Computed values

Within r2SCAN meta-GGA, the (11-1) surface of Cs2SiSe4 in C2/m is found to have a specific surface energy of 0.12 J/m2. Nb<sub>3</sub>Ta<sub>5</sub>Na<sub>3</sub>K<sub>5</sub>O<sub>24</sub> (10-1) in P1, #1 was studied in r2SCAN meta-GGA, where its specific surface energy equals 1.20 J/m2. 6H-FeBaO<sub>3</sub> (20-21) was studied in r2SCAN meta-GGA, where its specific surface energy equals 1.07 J/m2. Cd<sub>2</sub>Ge<sub>2</sub>As<sub>3</sub>P (30-1) in C2, #5 was studied in r2SCAN meta-GGA, where its specific surface energy equals 0.62 J/m2. Within r2SCAN+U+rVV10, Mn<sub>2</sub>Li<sub>2</sub>Si<sub>2</sub>O<sub>7</sub> (100) in Ama2, #40 is found to have a specific surface energy of 0.74 J/m2. Nb<sub>2</sub>ZrC<sub>2</sub> (103) in Immm, #71 was studied in r2SCAN meta-GGA, where its specific surface energy equals 2.15 J/m2. Within r2SCAN meta-GGA, petzite AuAg<sub>3</sub>Te<sub>2</sub> (211) (remark: perhaps lowered by a distortion) is found to have a specific surface energy of 0.30 J/m2. Sc<sub>2</sub>YTe (021) in Cmcm, #63 was studied in r2SCAN+rVV10, where its specific surface energy equals 1.17 J/m2. AuPd<sub>4</sub>B (111) in C2/c, #15 was studied in r2SCAN meta-GGA, where its specific surface energy equals 1.47 J/m2. Within r2SCAN meta-GGA, BeK<sub>4</sub>As<sub>2</sub> (0001) in R-3m, #166 is found to have a specific surface energy of 0.18 J/m2. CdBaS<sub>2</sub> (101) in Pnma, #62 was studied in r2SCAN+rVV10, where its specific surface energy equals 0.62 J/m2. Within r2SCAN meta-GGA, MoTiAs<sub>2</sub> (111) in Pmc2<sub>1</sub>, #26 is found to have a specific surface energy of 1.55 J/m2.